Computed values

B_C + H near the SiO2/4H-SiC interface on the (11-20) face (2.2 Å into the 4H-SiC from interface 1) was studied in HSE (remark: one site in one model; one charge is only metastable; the passivant doesn't stay bonded at the defect; this method missed its lab check), where its thermodynamic charge-state transition energy (-1/-2) measured from the valence band top of 4H-SiC equals 3.38 eV.